DFT results

Zr(NMe2)4 adsorbed on Mo(110), with half a layer of O in threefold hollows (2×1), adsorbed as the whole molecule, 0.89 per square nanometre by r²SCAN+rVV10 (remark: partly dissociated, with a bond stretched by over 18%) -> closest bonding distance of adsorbate N to surface Mo 2.29 Å, closest bonding distance of adsorbate Zr to surface O 2.21 Å, largest change in Zr-N bond length on adsorption 0.456 Å, largest change in C-N bond length on adsorption 0.038 Å